First-principles data

Al₂GaY₅ in I4/mcm / r2SCAN meta-GGA / magnitude of e²qQ/h at the Al site 2.83 MHz / highest nuclear quadrupole resonance frequency of aluminum 0.777 MHz
TiAsTe4 in C2/m / r2SCAN+rVV10 / magnitude of e²qQ/h at the As site 30.1 MHz / highest nuclear quadrupole resonance frequency of arsenic 17.3 MHz
Au₆Pd₂V in C2/m / r2SCAN meta-GGA / magnitude of e²qQ/h at the Pd site 44.6 MHz / highest nuclear quadrupole resonance frequency of palladium 13.3 MHz
InPd₃Ti in C2/m / r2SCAN meta-GGA / magnitude of e²qQ/h at the In site 78.2 MHz / highest nuclear quadrupole resonance frequency of indium 12.6 MHz
orthorhombic AgSCN / r2SCAN meta-GGA / magnitude of e²qQ/h at the N site 1.96 MHz / highest nuclear quadrupole resonance frequency of nitrogen 1.50 MHz / EFG V_zz (S) 20.3 ×10²¹ V/m² / η_Q(S) 0.06 / magnitude of e²qQ/h at the S site 34.0 MHz / highest nuclear quadrupole resonance frequency of sulfur 17.0 MHz
NbAsSe5 in P21/m / r2SCAN+rVV10 / magnitude of e²qQ/h at the As site 20.5 MHz / highest nuclear quadrupole resonance frequency of arsenic 11.6 MHz
ordered Cu₃I₀.₅Br₀.₅O₄ in Fm3̄m / r2SCAN meta-GGA / magnitude of e²qQ/h at the I site 9.05 MHz / highest nuclear quadrupole resonance frequency of iodine 2.72 MHz / EFG V_zz (Br) -0.21 ×10²¹ V/m² / η_Q(Br) 0.00 / magnitude of e²qQ/h at the Br site 1.54 MHz / highest nuclear quadrupole resonance frequency of bromine 0.771 MHz
Gd2HfO5 in C2/c / r2SCAN meta-GGA / magnitude of e²qQ/h at the Hf site 1524 MHz / highest nuclear quadrupole resonance frequency of hafnium 310 MHz